Computed values

PBE0 predicts that silicon on the hafnium site in o-HfO2 (Pca21) has an ε(0/+1) − E_v of 1.36 eV, an ε(-1/0) − E_v of 5.35 eV and an ε(-2/-1) − E_v of 5.46 eV.
r2SCAN with HSE06 band edges gives nitrogen on the selenium site in monoclinic Cu2MgSiSe3S (Cm) (crystallographic site 4b, atomic coordinates (0.12, 0.23, 0.74)) (remark: further charges may be stable) an ε(-1/0) − E_v of 0.52 eV and an E_c − ε(-1/0) of 1.70 eV.